Within SevenNet-0 (machine-learned potential), CoNi4Al3 intermetallic (No. 65) is found to have a volume of 12 Å³/atom.